| Formula | Symmetry | System | Method | Remark | Result | lab value |
|---|---|---|---|---|---|---|
| rutile-type IrO2(110) surface | - | 6.4 Å thick film | RPBE | - | electron work function 5.96 eV | - |
| GaAlP2 | P-4m2, No. 115 | - | DFT-PBEsol | - | G_VRH 49.11 GPa; isotropic Young's modulus in the Voigt–Reuss–Hill (VRH) scheme 123.7 GPa; highest zone-center phonon frequency of the computed cell 433.8 cm⁻¹; mixing energy relative to GaP and AlP in the F-43m structure 4.204 meV per atom; aggregate shear-wave velocity VS 3.890 km s⁻¹; ΘD (elastic) 471.9 K | - |
| bcc Ta | - | neutral single vacancy (V_{Ta}), 32-site supercell, all Δμ = 0 relative to the elemental phases | DFT-PBEsol | - | defect formation energy 3.05 eV | Ta (Im-3m): vacancy formation energy 300 kJ/mol |
| MnPtSe3S | - | sheet | DFT (LDA) | doubtful: it includes the strain energy of another functional's geometry | enthalpy of formation -0.29 eV per atom | - |
| Bi2IBr | C2/m, No. 12 | - | MACE-MPA-0+D3(BJ) (machine-learned potential) | - | V/N 38.1 Å3/atom | - |
| TaVC2(11-20) surface | R-3m, No. 166 | 4.6 Å thick film | DFT-PBEsol | - | electron work function 4.27 eV | - |
| Li3PS2Se2(110) surface | Fmm2, No. 42 | 8.7 Å thick film | PET-OMAD-S (machine-learned potential) | - | γ_surf 0.30 J/m^2 | - |
| CrVTi4C4 | P-1, No. 2 | B at the C position (B_{C}) (next to 2 Cr, 3 Ti and 1 V), 1 out of 12 | DFT (LDA) | - | substitution energy E_sub 0.70 eV | - |